Simulation summary

Q: What does RPBE//rev-vdW-DF2 give for CH3CH2I on EtCp-precovered Ir(111) (1.9 EtCp/nm²) (1.61 nm² surface supercell) (remark: the same calculation in rev-vdW-DF2 missed its lab check on clean surfaces)?
A: The adsorption energy E_ads (negative = bound) is -0.07 eV.

Task: estimate the RPBE//rev-vdW-DF2 result for CH3* on CsCl-structured RuSi(110), Ru/Si-terminated, precovered with 7.2 Cl nm⁻² (0.97 nm² surface supercell) (remark: the same calculation in rev-vdW-DF2 missed its lab check on clean surfaces; the surface itself rearranges; the layer rearranges into a higher form than its reference, and a lower one may exist).
Answer: adsorption energy E_ads (negative = bound) -1.08 eV and ΔE_ads relative to the clean surface (positive = weaker adsorption) 0.26 eV

Q: What does ωB97M-V//r2SCAN+rVV10 give for acetylacetone (enol) adsorbed on hydroxylated α-Al2O3(1-102), with 4.1 terminal OH and 4.1 bridging OH per nm² (molecular adsorption, coverage 0.82 nm⁻²) (remark: not checked against measurements; at best metastable, as a reacted form is lower in r2SCAN+rVV10)?
A: The adsorption energy (negative if bound) is -1.85 eV.

Q: What does RPBE-D3//r2SCAN+rVV10 give for pyridine adsorbed on GaN(0001), with three Cl for every four top Ga atoms (coverage 0.95 per nm², intact) (remark: not checked against measurements; the slab has an unscreened polarization field)?
A: The adsorption energy (negative if bound) is -0.38 eV.

Task: estimate the rev-vdW-DF2 result for AlH(CH3)2 adsorbed on the Al-terminated Al3Ti(110) surface precovered with 17.1 Al atoms/nm² (1.4 nm² surface supercell) (remark: this method missed its lab check on clean surfaces).
Answer: adsorption energy E_ads (negative = bound) -1.19 eV

Q: What does r2SCAN+rVV10//rev-vdW-DF2 give for AlCl2F adsorbed on Al-terminated D023-ZrAl3(110) (remark: the same calculation in rev-vdW-DF2 missed its lab check)?
A: The adsorption energy E_ads (negative = bound) is -2.47 eV and the formation energy (reference phases: Al(s), HCl(g), HF(g), H2(g)) is -5.83 eV.

Task: estimate the RPBE//rev-vdW-DF2 result for atomic iodine adsorbed on the Al-terminated (110) surface of Al3Ta with 8.6 preadsorbed carbon atoms per nm² (1.4 nm² surface supercell) (remark: the same calculation in rev-vdW-DF2 missed its lab check on clean surfaces; the surface itself rearranges; the layer rearranges into a lower form than its reference; the layer has a lower arrangement that the search missed; may include a further rebuilding of the surface).
Answer: adsorption energy E_ads (negative = bound) -3.28 eV

Task: estimate the optB88-vdW//rev-vdW-DF2 result for CH3OH adsorbed on the (0001) face of ruthenium after preadsorption of 1.9 C5H4CH3 groups per nm² (1.59 nm² surface supercell) (remark: the same calculation in rev-vdW-DF2 missed its lab check on clean surfaces).
Answer: adsorption energy E_ads (negative = bound) -0.64 eV

Q: What does r2SCAN+rVV10//rev-vdW-DF2 give for Co(CH2CHCH2)(CO)3 adsorbed on the CH2CHCH2-precovered Si-terminated CoSi2(111) surface (6.1 CH2CHCH2/nm²) (1.49 nm² surface supercell) (remark: the same calculation in rev-vdW-DF2 missed its lab check on clean surfaces; the surface itself rearranges)?
A: The adsorption energy E_ads (negative = bound) is -0.71 eV and the ΔE_ads relative to the clean surface (positive = weaker adsorption) is -0.09 eV.

Task: estimate the r2SCAN+rVV10//rev-vdW-DF2 result for Mo((CH3)3CN)2(N(CH3)2)2 adsorbed on Mo(321) precovered with 7.8 H per nm² (1.67 nm² surface supercell) (remark: the same calculation in rev-vdW-DF2 missed its lab check on clean surfaces).
Answer: adsorption energy E_ads (negative = bound) -4.73 eV

Q: What does r2SCAN+rVV10 give for O2 on an initially clean (110) surface of InAs (molecular adsorption, coverage 0.64 nm⁻²) (remark: this method missed its lab check; a bond of the surface opens)?
A: The adsorption energy (negative if bound) is -0.85 eV.

Task: estimate the optB88-vdW//rev-vdW-DF2 result for SiHCl3/Si-terminated TaSi2(10-12) with an Cl precoverage of 7.9 nm⁻² (1.53 nm² surface supercell) (remark: the same calculation in rev-vdW-DF2 missed its lab check on clean surfaces; the surface itself rearranges; the layer rearranges into a lower form than its reference; may include a further rebuilding of the surface).
Answer: adsorption energy E_ads (negative = bound) -0.41 eV

Q: What does r2SCAN+rVV10 give for CH4 adsorbed on amorphous Si3N4 with 4.3 F and 4.3 NH per nm² (coverage 0.86 per nm², intact) (remark: not checked against measurements; one small patch, and a learned potential made the glass; the surface is metastable, as it has a lower form)?
A: The adsorption energy (negative if bound) is -0.23 eV.

Q: What does HSE06-D3//r2SCAN+rVV10 give for O3 adsorbate on a bare m-ZrO2(001) slab (molecular adsorption, coverage 0.93 nm⁻²) (remark: the surface is metastable, as it has a lower form; at best metastable, as a reacted form is lower in r2SCAN+rVV10; a bond of the surface opens)?
A: The adsorption energy (negative if bound) is -1.77 eV.

Task: estimate the ωB97M-V//r2SCAN+rVV10 result for ClF3 adsorbed on fluorinated bixbyite Y2O3(111), with 3.1 bridging F per nm² (coverage 0.52 per nm², intact) (remark: not checked against measurements; at best metastable, as a reacted form is lower in r2SCAN+rVV10).
Answer: adsorption energy (negative if bound) -1.64 eV

Task: estimate the r2SCAN+rVV10 result for trifluoroacetylacetone (enol) adsorbed on bare monoclinic HfO2(-111) (coverage 0.76 per nm², intact) (remark: not checked against measurements; at best metastable, as a reacted form is lower in r2SCAN+rVV10).
Answer: adsorption energy (negative if bound) -2.27 eV

Task: estimate the optB88-vdW//rev-vdW-DF2 result for AlCl3 on the Al/Sc-terminated (111) facet of Al3Sc after preadsorption of 3.0 Cp rings per nm² (2.03 nm² surface supercell) (remark: the same calculation in rev-vdW-DF2 missed its lab check on clean surfaces; the surface itself rearranges; may include a further rebuilding of the surface).
Answer: adsorption energy E_ads (negative = bound) -1.58 eV

Task: estimate the rev-vdW-DF2 result for chd adsorbed on Rh(111) precovered with 11.9 H per nm² (1.01 nm² cell, chd: 1,3-cyclohexadiene) (remark: this method missed its lab check on clean surfaces).
Answer: adsorption energy E_ads (negative = bound) -1.94 eV and ΔE_ads relative to the clean surface (positive = weaker adsorption) 0.46 eV

Q: What does rev-vdW-DF2//r2SCAN+rVV10 give for H2O2 adsorption on clean Ia-3 In2O3(111) (molecular adsorption, coverage 0.56 nm⁻²) (remark: at best metastable, as a reacted form is lower in r2SCAN+rVV10)?
A: The adsorption energy (negative if bound) is -1.04 eV.

Q: What does r2SCAN+rVV10//rev-vdW-DF2 give for SiH2I2 adsorbed on the Si-terminated NiSi2(111) surface precovered with 15.6 Si atoms/nm² (1.15 nm² surface supercell) (remark: the same calculation in rev-vdW-DF2 missed its lab check on clean surfaces)?
A: The adsorption energy E_ads (negative = bound) is -0.50 eV and the ΔE_ads relative to the clean surface (positive = weaker adsorption) is 0.04 eV.

Q: What does optB88-vdW//rev-vdW-DF2 give for Si2Cl6 on the Co/Si-terminated CoSi(100) surface at an initial Si adatom coverage of 13.7 nm⁻² (1.17 nm² surface supercell) (remark: the same calculation in rev-vdW-DF2 missed its lab check on clean surfaces)?
A: The adsorption energy E_ads (negative = bound) is -0.79 eV.

Task: estimate the r2SCAN+rVV10 result for CF2 on clean Ni(100) (molecular adsorption, coverage 1.04 nm⁻²) (remark: this method missed its lab check; at best metastable, as a reacted form is lower in r2SCAN+rVV10).
Answer: adsorption energy (negative if bound) -2.87 eV

Q: What does rev-vdW-DF2 give for NO adsorbed on Si-terminated HfSi(210) (axes b < c < a) (remark: this method missed its lab check)?
A: The adsorption energy E_ads (negative = bound) is -3.35 eV and the formation energy E_f with respect to gaseous NH3, H2O and H2 is 0.86 eV.

Q: What does rev-vdW-DF2 give for cyclo[CH2CH2CH2CH2CHCH] adsorbed on Mo/Si-terminated tetragonal MoSi2(110) (remark: this method missed its lab check)?
A: The adsorption energy E_ads (negative = bound) is -1.35 eV and the formation energy ΔEf with respect to gaseous CH4 and H2 is 3.87 eV.